First-principles data

compound  symmetry  case  theory  scalar surface stress ½ Tr f (positive if tensile) [N/m]
ordered BaTe<sub>0.5</sub>Se<sub>0.5</sub>  R-3m, #166  (10-14)-oriented surface, Ba<sub>2</sub>TeSe termination above Ba<sub>2</sub>TeSe  r2SCAN+rVV10  0.6
YNiGa<sub>2</sub>  Cmcm, #63  (001)-oriented surface, Ga termination above YNi  r²SCAN  1.4
Sc<sub>3</sub>Te  Cmcm, #63  (021)-oriented surface, Sc termination above ScTe  r²SCAN  1.1
Zr<sub>4</sub>GeN<sub>2</sub>  Cmcm, #63  (130)-oriented surface, Ge termination above Zr  r²SCAN  2.5
Ti<sub>2</sub>Cu<sub>3</sub>  I4/mmm, #139  (103)-oriented surface, a half layer of Cu termination above Ti, Cu and Cu  r²SCAN  1.6
Sc<sub>4</sub>N<sub>3</sub>  R-3m, #166  (10-11)-oriented surface, Sc termination above N, Sc, Sc, N and N  r²SCAN  1.9
TmCoSn  Pnma, #62  (001)-oriented surface, Tm termination above Sn  r²SCAN  0.5
Ti<sub>2</sub>NbP  Cmcm, #63  (100)-oriented surface, Ti<sub>2</sub>NbP termination above Ti<sub>2</sub>NbP  r²SCAN  2.4